* α-cristobalite SiO2(101) with 4.9 F per nm², ligand transfer F* + TiBr4 → Br* + TiFBr3, which hands Br to a top Si atom (originally bonded to 3 O and 1 F), 1.63 nm² cell: HSE06-D3(BJ)//r²SCAN+rVV10 (remark: r2SCAN+rVV10 missed its lab check on barriers) activation barrier (from the adsorbed state) 1.33 eV, transition-state energy (relative to the separated reactants) 0.83 eV, reverse barrier (from the adsorbed products) 1.05 eV, overall barrier (largest rise from any state to a later one, desorption included) 1.33 eV